{"compound": "amorphous Si75C25 at 2.482 g/cm³", "method": "r²SCAN+rVV10", "remark": "a learned potential made the glass", "modulus of elasticity in tension [GPa]": 151.489, "average bond length [Å]": 2.146, "formation energy per atom [eV/atom]": 0.256, "scalar pressure [GPa]": -3.788}
{"compound": "a-Si₀.₇₉H₀.₂₁ (2.302 g/cm3)", "method": "r²SCAN+rVV10", "remark": "a learned potential made the glass", "modulus of elasticity in tension [GPa]": 104.570, "average bond length [Å]": 2.327, "formation energy per atom [eV/atom]": 0.243, "scalar pressure [GPa]": 4.473}
{"compound": "amorphous Si56N44 at 2.608 g/cm³", "method": "r²SCAN+rVV10", "remark": "a learned potential made the glass", "modulus of elasticity in tension [GPa]": 177.277, "average bond length [Å]": 1.912, "formation energy per atom [eV/atom]": -0.693, "scalar pressure [GPa]": -3.750}
{"compound": "a-B₅₅C₃₃N₁₂ (3.109 g/cm3)", "method": "r²SCAN+rVV10", "remark": "a learned potential made the glass", "modulus of elasticity in tension [GPa]": 583.750, "average coordination number": 4.483, "average bond length [Å]": 1.613, "formation energy per atom [eV/atom]": 0.166, "scalar pressure [GPa]": 28.934}
{"compound": "a-Si₆₄N₁₆H₁₅O₅ (2.135 g/cm3)", "method": "r²SCAN+rVV10", "remark": "a learned potential made the glass", "modulus of elasticity in tension [GPa]": 93.500, "average bond length [Å]": 2.127, "formation energy per atom [eV/atom]": -0.290, "scalar pressure [GPa]": -1.836}
{"compound": "a-C₀.₅₅H₀.₄₅ (2.090 g/cm3)", "method": "r²SCAN+rVV10", "remark": "a learned potential made the glass", "modulus of elasticity in tension [GPa]": 212.968, "average coordination number": 3.529, "average bond length [Å]": 1.489, "formation energy per atom [eV/atom]": 0.162, "scalar pressure [GPa]": 16.333}
{"compound": "amorphous Si62C38 at 2.430 g/cm³", "method": "r²SCAN+rVV10", "remark": "a learned potential made the glass", "modulus of elasticity in tension [GPa]": 170.561, "average bond length [Å]": 2.034, "formation energy per atom [eV/atom]": 0.266, "scalar pressure [GPa]": -6.855}
{"compound": "a-B₀.₇₈H₀.₂₂ (1.967 g/cm3)", "method": "r²SCAN+rVV10", "remark": "a learned potential made the glass", "modulus of elasticity in tension [GPa]": 229.568, "average coordination number": 6.087, "average bond length [Å]": 1.783, "formation energy per atom [eV/atom]": 0.108, "scalar pressure [GPa]": 1.766}
{"compound": "amorphous Si53N47 at 2.828 g/cm³", "method": "r²SCAN+rVV10", "remark": "a learned potential made the glass", "modulus of elasticity in tension [GPa]": 214.974, "average bond length [Å]": 1.875, "formation energy per atom [eV/atom]": -0.780, "scalar pressure [GPa]": -2.875}
{"compound": "a-Si₀.₅₄N₀.₃₆H₀.₁ (2.268 g/cm3)", "method": "r²SCAN+rVV10", "remark": "a learned potential made the glass", "modulus of elasticity in tension [GPa]": 130.120, "average coordination number": 3.573, "average bond length [Å]": 1.960, "formation energy per atom [eV/atom]": -0.532, "scalar pressure [GPa]": -4.134}
{"compound": "a-Si₆₈C₂₂O₁₀ (2.239 g/cm3)", "method": "r²SCAN+rVV10", "remark": "a learned potential made the glass", "modulus of elasticity in tension [GPa]": 121.794, "average bond length [Å]": 2.099, "formation energy per atom [eV/atom]": -0.126, "scalar pressure [GPa]": -6.253}
{"compound": "amorphous Si56C36H8 at 2.192 g/cm³", "method": "r²SCAN+rVV10", "remark": "a learned potential made the glass", "modulus of elasticity in tension [GPa]": 131.222, "average bond length [Å]": 2.008, "formation energy per atom [eV/atom]": 0.253, "scalar pressure [GPa]": -5.161}
{"compound": "a-Si₀.₇₁B₀.₀₅H₀.₂₄ (1.995 g/cm3)", "method": "r²SCAN+rVV10", "remark": "a learned potential made the glass", "modulus of elasticity in tension [GPa]": 80.189, "average coordination number": 4.020, "average bond length [Å]": 2.328, "formation energy per atom [eV/atom]": 0.219, "scalar pressure [GPa]": -0.397}
{"compound": "a-C₁₃N₁₃Si₇₄ (2.398 g/cm3)", "method": "r²SCAN+rVV10", "remark": "a learned potential made the glass", "modulus of elasticity in tension [GPa]": 140.366, "average bond length [Å]": 2.139, "formation energy per atom [eV/atom]": 0.025, "scalar pressure [GPa]": -4.789}
{"compound": "a-C₀.₇₅H₀.₂₅ (2.711 g/cm3)", "method": "r²SCAN+rVV10", "remark": "a learned potential made the glass", "modulus of elasticity in tension [GPa]": 510.001, "average coordination number": 3.693, "average bond length [Å]": 1.513, "formation energy per atom [eV/atom]": 0.380, "scalar pressure [GPa]": 15.770}
{"compound": "a-Si₀.₃₁C₀.₄H₀.₂₉ (1.736 g/cm3)", "method": "r²SCAN+rVV10", "remark": "a learned potential made the glass", "modulus of elasticity in tension [GPa]": 84.701, "average bond length [Å]": 1.883, "formation energy per atom [eV/atom]": 0.096, "scalar pressure [GPa]": -2.336}